formula, space group, functional, bulk modulus K [GPa]
ClLa2N, R-3m, r2SCAN, 75
Au5Sn7, C2/m, r²SCAN+rVV10, 78
Cu2DySi2, I4/mmm, r2SCAN, 127
Ca2Pt2Pb, C2/c, r2SCAN, 73
Au6CdIn, Amm2, r2SCAN, 131
O4TiV2, Fd-3m, r²SCAN+U, 181
HoInSn, Cmcm, r²SCAN+rVV10, 67
MgNiO2, R-3m, r²SCAN+U, 189
Bi2O5Te, Aem2, r2SCAN, 46
B2GaIr5Mg2, P4/mbm, r2SCAN, 237
SScSe2, Cmcm, r²SCAN+rVV10, 63
As2CuEr, P4/nmm, r2SCAN, 100
C6N6O3, P63/m, r²SCAN+rVV10, 13
B2Ni5Zr, P21/m, r2SCAN, 222
CdGaPS, R3m, r2SCAN, 70
O8Ru3Zr, Immm, r2SCAN, 244